| crystal | symmetry | case | theory | result |
|---|---|---|---|---|
| NiPtGeSi | Pmc21, orthorhombic | +3% uniaxial strain along [001] | DFT (PBEsol) | longest distance from Pt to its first shell of neighbours 2.932 Å; mean transverse strain -1.056 % |
| ordered PtGe0.25Si0.75 | Pm, monoclinic | -3.6% biaxial strain in the (100) plane | r2SCAN meta-GGA | longest distance from Pt to its first shell of neighbours 3.178 Å; strain normal to the (100) plane 4.525 % |
| Ni2Pt2GeSi3 | Pm, monoclinic | +2% biaxial strain in the (100) plane | DFT (PBE) | longest distance from Pt to its first shell of neighbours 3.014 Å; strain normal to the (100) plane -1.710 % |
| MnP-type platinum monogermanide | - | - | DFT-LDA | longest distance from Pt to its first shell of neighbours 2.954 Å |